Simulation summary

formula	symmetry	case	method	net magnetic moment [μB per atom]	expt.
Co2AgCu2	R-3m, no. 166	+2.4% biaxial strain in the (0001) plane, other dimensions held	PBE	0.68	-
CoAgAl2	P3m1, no. 156	on the lattice of CoCuAl2	PBEsol	0.27	-
Sr2RhO4	I4/mmm, no. 139	-	PBEsol	0.13	-
Mn2HgGe	Pmmm, no. 47	-	PBE	1.49	-
L12 PtFe3	-	-	r2SCAN	2.32	saturation moment per atom = 2.2 μB (Cu3Au (L1_2) type, ordered, extrapolated to 0 K, magnetization)
Sc2BiFeO6	R3, no. 146	+1.5% biaxial strain in the (11-20) plane	PBEsol	0.50	-
CrFeCN	P3m1, no. 156	-0.8% biaxial strain in the (0001) plane	PBEsol	0.56	-
FeCoB2	Pmn2_1, no. 31	-	r2SCAN	0.33	-
CoAg2Cu	Pmm2, no. 25	-	PBEsol	0.40	-
SrCoAl4	Cmcm, no. 63	-	PBE	0.00	-
VNbO4	P-4m2, no. 115	-	PBE	0.33	-
L21 MnNi2Si	-	-	LDA	0.88	-
PbVCSn	P3m1, no. 156	-	PBEsol	0.45	-
CeCoO3	R-3c, no. 167	-	LDA (VWN)	0.20	-
KRbCr2O3	R-3m, no. 166	-	PBEsol	0.96	-
TiWCo4	F-43m, no. 216	-1% uniaxial strain along [110]	PBE	0.26	-